Within r²SCAN, the ZrNi2B2C(112) surface (space group I4/mmm) (spin polarization neglected) is found to have an electron work function of 4.51 eV.
The (0001) surface of RhSn (space group P-62m) was studied in r²SCAN, where its electron work function equals 4.51 eV.
Within r²SCAN, the D022 TiAl3(112) surface is found to have an electron work function of 4.21 eV.
Within r²SCAN, the IrZnGa2(111) surface (space group P4_2/mnm) is found to have an electron work function of 4.22 eV.
the ScGe3(111) surface (space group Cmcm) was studied in r²SCAN, where its electron work function equals 4.02 eV.
Within r2SCAN+rVV10, the YI2(100) surface (space group I4/mmm) is found to have an electron work function of 3.89 eV.
the LaIrSb3(101) surface (space group Pbcm) was studied in r²SCAN, where its electron work function equals 4.18 eV.
the Au2Zn3(112) surface (space group I4/mmm) was studied in r²SCAN, where its electron work function equals 4.40 eV.
Within r²SCAN, the HfSF(410) surface (space group P2_13) is found to have an electron work function of 4.09 eV.
the Os2TiAl(210) surface (space group Fm-3m) was studied in r²SCAN, where its electron work function equals 4.47 eV.
the CoGe2(331) surface (space group Fm-3m) (spin polarization neglected) was studied in GGA-PBEsol, where its electron work function equals 4.69 eV.
Within r²SCAN, the (0001) surface of Rh3GaBi2 (space group P-62m) is found to have an electron work function of 4.22 eV.
The (111) surface of Zr8N7 (space group C2/m) was studied in r²SCAN, where its electron work function equals 3.17 eV.
Within r2SCAN+rVV10, the PbPt2Te3(0001) surface (space group P-3m1) is found to have an electron work function of 3.99 eV.
The (221) surface of L12 Fe3Pt (space group Pm-3m) was studied in r²SCAN, where its electron work function equals 4.54 eV.
The (001) surface of HfAlAs (space group P4/nmm) was studied in GGA-PBEsol, where its electron work function equals 4.32 eV.
Within r²SCAN, the (211) surface of TaVRe2 (space group Fm-3m) is found to have an electron work function of 4.15 eV.
Within r²SCAN, the BiIn2GaO5(0001) surface (space group P-6m2) is found to have an electron work function of 3.45 eV.
Within r²SCAN, the Pt2HgSb(120) surface (space group Pbcm) is found to have an electron work function of 4.68 eV.
Within r²SCAN, the TaMo2Si6(110) surface (space group I4/mmm) is found to have an electron work function of 4.09 eV.
the Zr6Ti2Re(310) surface (space group C2/m) was studied in r²SCAN, where its electron work function equals 4.09 eV.
the Hf8C3N2(221) surface (space group C2/m) was studied in r²SCAN, where its electron work function equals 3.58 eV.
Within r²SCAN, the Hf3O(01-12) surface (space group R-3c) is found to have an electron work function of 3.75 eV.
the CsAu2Zn(10-14) surface (space group R-3m) was studied in r²SCAN, where its electron work function equals 2.89 eV.
the Y2ZrN3(10-1) surface (space group C2/m) was studied in r²SCAN, where its electron work function equals 1.65 eV.
the Y4InN3(10-12) surface (space group P6_3/mmc) was studied in r²SCAN, where its electron work function equals 2.85 eV.
the Ti2W3Re2Os(11-26) surface (space group R-3m) was studied in r²SCAN, where its electron work function equals 4.06 eV.
Within GGA-PBEsol, the Ca2Mo2C3(10-1) surface (space group C2/m) is found to have an electron work function of 3.43 eV.
Within r²SCAN, the Ta6O(132) surface (space group C2/c) is found to have an electron work function of 4.42 eV.
Within r²SCAN, the PdGaO2(21-30) surface (space group P6_3/mmc) is found to have an electron work function of 4.76 eV.
the ScHfB4(134) surface (space group Immm) was studied in GGA-PBEsol, where its electron work function equals 3.81 eV.
Within GGA-PBEsol, the MgSi8C8(0001) surface (space group P-6m2) is found to have an electron work function of 4.31 eV.